DFT results

At the PET-OMAD-S+D3(BJ) (machine-learned potential) level, ordered In₀.₇₅Ga₀.₂₅Te₀.₂₅Se₀.₇₅ (Pm, #6) (Pm order with 33% unlike pairs) shows an E_rel (reference: Pm ordering, 39% unlike pairs) of -3.225 meV/atom.